Computed values

Compound; Symmetry; Case; Method; Remark; Result
tetragonal AuGa2MnRh2Ti2; P-4m2; -; r2SCAN meta-GGA; -; mean atomic volume 14.2 Å³/atom
MgRh2BiO6; R3; neutral Rh-on-Bi antisite, 40-atom cell, from the pure elements; GAM; doubtful: it includes the strain energy of another functional's geometry; formation energy E_f 0.99 eV